First-principles data

When V substituting for Ta in TiTaCo2Al4 (space group P4mm) (1 in 4) is calculated with DFT-HSE06, the substitution energy is 0.29 eV.
When In(Tl) in BaS2Tl2 (space group R-3m) (1 in 14) is calculated with BEEF-vdW (remark: doubtful: it includes the strain energy of another functional's geometry), the substitution energy is 0.16 eV.
When Zn(Co) in CoCrMn2 (space group Fm-3m) (1 in 8) is calculated with DFT-r2SCAN (remark: doubtful), the substitution energy is 0.52 eV.
We ran DFT-r2SCAN on Mo substituting for Au in β-Ti3Au (space group Pm-3n) (1 in 8) and found that its substitution energy is 1.88 eV.
When Ge(Al) in Al2C3Ti5 (space group R-3m) (1 in 8) is calculated with DFT-r2SCAN, the substitution energy is -0.51 eV.
We ran BEEF-vdW on Nb(Ta) in HfSe6SnTa (space group P3m1) (1 in 4) (remark: doubtful: it includes the strain energy of another functional's geometry) and found that its substitution energy is -0.19 eV.
We ran PET-OMat-S (machine-learned potential) on Co(Fe) in Al2FeMnPt2Ti2 (space group P-4m2) (1 in 4) and found that its substitution energy is -0.21 eV.
When Al(B) in B2BaO7Sb2 (space group R32) (1 in 6) is calculated with DFT-PBEsol (remark: doubtful: the cell isn't fully relaxed), the substitution energy is -1.13 eV.
We ran rMS-RPBEl on Sr(Nb) (site 1 of 3) in Nb5Si3 (space group Fmmm) (1 in 20) (remark: doubtful: it includes the strain energy of another functional's geometry) and found that its substitution energy is 5.57 eV.
We ran DFT-PBEsol on Pb(As) in AsMnPd5 (space group P4/mmm) (1 in 4) and found that its substitution energy is 1.79 eV.
We ran DFT-PBEsol on B(Ni) in Al2NiO4 (space group I41/amd) (1 in 4) and found that its substitution energy is -2.04 eV.
When Ga substituting for Zn (site 2 of 2) in MgCd2Zn2O5 (space group Cm) (1 in 6) is calculated with DFT-r2SCAN, the substitution energy is -0.86 eV.
We ran DFT-r2SCAN on Ag(Cu) in CuLaO3 (space group R-3c) (1 in 8) and found that its substitution energy is 2.18 eV.
When S(N) (next to 1 B) in B2La2N3Ni2Y (space group I4/mmm) (1 in 15) is calculated with DFT-HSE06, the substitution energy is 0.87 eV.
We ran DFT-HSE06 on Zn substituting for Pt (site 1 of 4) in Mg2ZrPt9 (space group P4/mmm) (1 in 18) and found that its substitution energy is 0.22 eV.
When Ag(Ir) (site 1 of 3) in Ir5Ta3 (space group Cmmm) (1 in 20) is calculated with DFT-r2SCAN, the substitution energy is 1.99 eV.
When Cr substituting for Fe (next to 3 Co, 10 Fe and 1 Ge) in Fe6CoGe (space group R-3m) (1 in 24) is calculated with r2SCAN-L (remark: doubtful: it includes the strain energy of another functional's geometry), the substitution energy is 0.78 eV.
When Pt(Ag) (site 1 of 2) in Ag2AuSn (space group I-4m2) (1 in 16) is calculated with r2SCAN+SOC, the substitution energy is -0.46 eV.
When Fe(Ni) (next to 2 In, 8 Ni and 2 Sn) in InNi6Sn (space group P4/mmm) (1 in 24) is calculated with DFT-PBEsol, the substitution energy is 0.36 eV.
When W(Ge) in Ge3Hf5 (space group P63/mcm) (1 in 12) is calculated with PET-OMat-S (machine-learned potential), the substitution energy is 2.45 eV.
We ran OFR2 on Te(As) (site 5 of 6) in ordered GaP0.25As0.75 (space group Pm) (1 in 12) (remark: doubtful: it includes the strain energy of another functional's geometry) and found that its substitution energy is 1.22 eV.
When Pb(Sn) (next to 3 Ni and 3 Pd) in AuNiPdSn2 (space group P3m1) (1 in 12) is calculated with rMS-RPBEl (remark: doubtful: it includes the strain energy of another functional's geometry), the substitution energy is 0.90 eV.
When Sb(Te) in Hg3STe2 (space group C2) (1 in 8) is calculated with DFT-r2SCAN, the substitution energy is 1.01 eV.
We ran BEEF-vdW on Mo(Nb) in Cr3Si-type AlNb3 (1 in 24) (remark: doubtful: it includes the strain energy of another functional's geometry) and found that its substitution energy is -0.03 eV.